Computed values

| Crystal | System | Theory | Remark | Result |
|---|---|---|---|---|
| amorphous In-Ga-Zn oxide (In:Ga:Zn = 2:2:1) | O atom (bonded to 2 In, 1 Ga and 1 Zn at 1.90 to 2.25 Å), defect-free, quenched sample 1 | LAK on r2SCAN geometries | such values missed their lab check; a learned potential made the glass | ¹⁷O NMR quadrupolar coupling parameter C_Q -2.41 MHz |
| low-density non-crystalline InGaZnO4 (mass density 5.53 g/cm³) | O atom (bonded to 2 In, 1 Ga and 1 Zn; 2.79 Å from the defect) at interstitial H (charge -1; as H on metal; nearest metals Zn at 1.6 Å, Zn at 2.0 Å, Zn at 2.6 Å, Ga at 3.1 Å and Ga at 3.2 Å) | DFT (r2SCAN) | such values missed their lab check; a learned potential made the glass; usually not the lowest form at this charge | ¹⁷O NMR quadrupolar coupling parameter C_Q 1.79 MHz; quadrupolar asymmetry 0.32 |